r2SCAN gives the point defect Ga_Mg in ordered Mg0.5Zn0.5O (space group Pmc2_1, No. 26) (ordered alloy) a closest gallium–oxygen distance, charge state +1 of 1.86 Å and a Δr(Ga) from the lattice site, q = +1 of 0.02 Å.